Co3Pt (I4/mmm), -4.5% uniaxial strain along [001], other dimensions held
functional: MACE-MPA-0 (machine-learned potential)
strain energy: 29.11 meV/atom
uniaxial stress σ (positive in tension): -17.51 GPa

tetragonal Sn2LaKO6 (P4/mmm, #123), -2.4% strain applied along the [100] axis
functional: r2SCAN
cell length c: 8.222 angstrom
crystal density: 6.408 g/cm3
average nearest-neighbor distance: 2.175 angstrom
shortest bond length from O to its first coordination sphere: 2.001 angstrom
maximum first-shell O–neighbour separation r_max: 2.099 angstrom
average transverse strain: 0.564 %